Computed values

Compound	Space group	Case	Functional	Remark	Result
atomic H adsorbed on GaN(10-10), with one NH2 on each top Ga and one H on each top N	-	coverage 1.01 per nm²	r2SCAN+rVV10	not checked against measurements; a self-trapped state could be lower; the gap nearly closes, so it's sensitive to the cell and method	Ead (negative values indicate attraction to the surface) -1.18 eV; adsorption energy referenced to half a gas-phase H2 molecule 1.16 eV
wz-GaN:Zn,Si with 16.7% Zn and 16.7% Si as percentages of all cation sites	-	(0001) film at +2% biaxial strain, one quasi-random Ga32Zn8Si8N48 cell, single domain	r2SCAN+rVV10	not checked against measurements	piezoelectric modulus e33 1.00 C/m2; piezoelectric modulus e31 -0.21 C/m2; piezoelectric modulus e15 -0.18 C/m2; effective piezoelectric stress coefficient e31,f of a clamped film -0.47 C/m2
Cu(111)/Pca2_1-ZrO2(111)/Cu(111) junction in short circuit	-	6 cation planes thick, fcc Cu strained to fit the film, abrupt single-domain model, polarization counted from cubic fluorite	HSE06 band edges on the r2SCAN+rVV10 line-up	this method missed its lab check; the electrode is strained by up to 5.3%	electron barrier Φe at the interface with negative bound polarization charge 1.90 eV; n-type SBH (polarization into the interface) 1.76 eV; Schottky barrier for holes ΦBp (P away from the contact) 3.64 eV; hole Schottky barrier height with polarization pointing toward the interface 3.77 eV
ruthenium	P6_3/mmc	freestanding (10-10) thin film (t = 0.7 nm), 6 atomic layers, both faces Ru-terminated and cut 0.78 Å above the next layer, with 8.7 N atoms/nm² adsorbed in an ordered layer on the top face, 300 K, current along [1-210]	PBEsol on rescaled r2SCAN geometries	not checked against measurements; functionals differ widely on its moments	width-normalised Sharvin conductance GSh/W 11.2 G₀/nm; ballistic conductance per unit area 1.24 ×10¹⁵ S/m²; per-area ballistic conductance ratio (G/A)/(G/A)_bulk 0.845; bulk-normalized conductivity (CRTA, same τ as bulk) 0.570; majority-spin fraction of the ballistic conductance 50 %; ballistic conductance relative to the clean film along the same crystal direction 0.661
freestanding HfO2 membrane with (112) faces and 3 cation layers, derived from the tetragonal P42/nmc polymorph	-	indexed on a 3.6 × 3.6 × 5.2 Å cell, bare, held to its symmetry	one-shot HSE06 on r2SCAN+rVV10 orbitals and geometries	not checked against measurements; keeps its phase only while its symmetry is held; the k-mesh can miss a band edge	χ (bulk CBM, two-surface average) 0.98 eV
gaseous Ir(OAc)3	-	-	PBE0-D3(BJ)	-	Ir-O bond length (central atom to ligand) 2.060 Å; q(Ir) of the central atom, IAO 1.18 e; central-atom Ir charge from Bader charge analysis 1.48 e
isolated neutral Si–Ca atom pair	-	lowest electronic state found, head-on collision, by centre-of-mass energy	scalar-relativistic CCSD(T)	not checked against measurements	distance of closest approach r0 at E = 1 eV 2.118 Å; distance of closest approach r0 at E = 3 eV 1.902 Å; distance of closest approach r0 at E = 10 eV 1.525 Å; distance of closest approach r0 at E = 30 eV 1.235 Å; distance of closest approach r0 at E = 100 eV 0.951 Å; distance of closest approach r0 at E = 300 eV 0.666 Å
methylated amorphous SiO2 (a model of SiOCH), with 2.8 Si-CH3 and 1.4 OH per nm²	-	tetrakis(dimethylamido)hafnium adsorbed on a full inhibitor layer of butylphosphonic acid (bound by BuPO3H2 + OH* → PC4H10O3* + H2O; 0.7 per nm²), 1.45 nm² cell	r2SCAN+rVV10	not checked against measurements; one patch of a glass that a learned potential made; the slab may have a lower form	molecular ΔE_ads (negative for binding) -0.78 eV